First-principles data

At the r2SCAN meta-GGA level, CsRbNa$_{2}$Ti$_{2}$O$_{6}$ (Amm2) (+1.2% uniaxial strain along [100]) shows a lowest optical phonon at the zone centre (negative if imaginary) of 40.57 cm⁻¹, a mean electronic relative permittivity of 3.312 and a long-wavelength refractive index (mean over directions) of 1.820.
According to DFT (PBEsol), intermetallic Pt$_{2}$Pd$_{3}$ (I4/mmm) has a lowest optical phonon at the zone centre (negative if imaginary) of 68.20 cm⁻¹.
According to r2SCAN meta-GGA, intermetallic MgPd$_{2}$Sn (Fm$\bar{3}$m) has a lowest optical phonon at the zone centre (negative if imaginary) of 96.35 cm⁻¹.
According to BEEF-vdW, intermetallic Ta$_{2}$RuNi (P4/mmm) has a lowest optical phonon at the zone centre (negative if imaginary) of 94.42 cm⁻¹.
At the DFT (PBEsol) level, Ca$_{4}$P$_{2}$ClBr (P2/m) shows a lowest optical phonon at the zone centre (negative if imaginary) of 76.54 cm⁻¹, a mean electronic relative permittivity of 5.803 and a long-wavelength refractive index (mean over directions) of 2.409.
At the DFT (PBEsol) level, yttrium scandium aluminum nitride (YScAl$_{2}$N$_{4}$) (R3m) shows a lowest optical phonon at the zone centre (negative if imaginary) of 130.0 cm⁻¹.
According to vdW-DF2, GaB$_{2}$N$_{2}$P (I$\bar{4}$m2) has a lowest optical phonon at the zone centre (negative if imaginary) of 160.9 cm⁻¹.
According to PET-OMAD-S (machine-learned potential), Nb$_{3}$CN$_{2}$ (I4/mmm) has a lowest optical phonon at the zone centre (negative if imaginary) of 112.2 cm⁻¹.
At the r2SCAN meta-GGA level, Sr2HgO3 (R-3m) shows a lowest optical phonon at the zone centre (negative if imaginary) of 74.92 cm⁻¹, a mean lattice thermal conductivity at 300 K of 6.071 W/(m K), a lattice thermal conductivity across the c axis at 300 K of 5.410 W/(m K), a lattice thermal conductivity along the c axis at 300 K of 7.392 W/(m K) and a mean lattice thermal conductivity at 300 K with a single isotope of each element of 6.111 W/(m K).
At the DFT (PBEsol) level, MgAgAl4 (C2/m) shows a lowest optical phonon at the zone centre (negative if imaginary) of 81.86 cm⁻¹.
According to HSEsol, Ca$_{2}$SF$_{2}$ (P$\bar{3}$m1) (+1.5% shear strain between [0001] and [1-100]) has a lowest optical phonon at the zone centre (negative if imaginary) of 157.7 cm⁻¹.
At the r2SCAN meta-GGA level, NbSi3CGe3 (R3m) shows a lowest optical phonon at the zone centre (negative if imaginary) of 56.98 cm⁻¹.
At the r²SCAN+D3(BJ) level, K$_{2}$TeO$_{4}$ (I4/mmm) shows a lowest optical phonon at the zone centre (negative if imaginary) of 139.9 cm⁻¹, a mean electronic relative permittivity of 3.262, a long-wavelength refractive index (mean over directions) of 1.806 and a birefringence (extraordinary less ordinary index) of -0.119.
At the r2SCAN meta-GGA level, barium lanthanum nitride (BaLaN) (P4/nmm) (remark: doubtful: differences from other cells or methods may come from unequal k-meshes, smearings or other settings) shows a lowest optical phonon at the zone centre (negative if imaginary) of 39.64 cm⁻¹.
At the BEEF-vdW level, MnAlSn (I4mm) shows a lowest optical phonon at the zone centre (negative if imaginary) of 165.5 cm⁻¹.
According to HSE06 hybrid DFT, strontium vanadium fluoride (SrVF$_{6}$) (R$\bar{3}$m) has a lowest optical phonon at the zone centre (negative if imaginary) of -512.0 cm⁻¹.